- CrSnF7 (Imma): r²SCAN modulus of rigidity (G) 22 GPa, E-modulus 54 GPa